Formula	Symmetry	Theory	Result
TiMoN2	Pnma	GGA-PBEsol	cell volume per atom 9 Å³ per atom
CsLiO(100) surface	P2₁/c	r2SCAN+rVV10	semi-local DFT electron affinity (EA) -1.04 eV; ionization energy (IE) calculated with a semilocal XC functional 2.11 eV